First-principles data

1. Hf4Sn2SiGeO16 (Pmmm, #47): SCAN (remark: doubtful: it includes the strain energy of another functional's geometry) energy of mixing from Hf2SnSiO8 and Hf2SnGeO8 in the Immm structure 2.897 meV/atom